Compound  Symmetry  Case  Functional  Calculated band gap [eV]
In4NPSb2  R3m  (0001) plane strained biaxially by +3%, remaining dimensions unchanged  LDA  0.0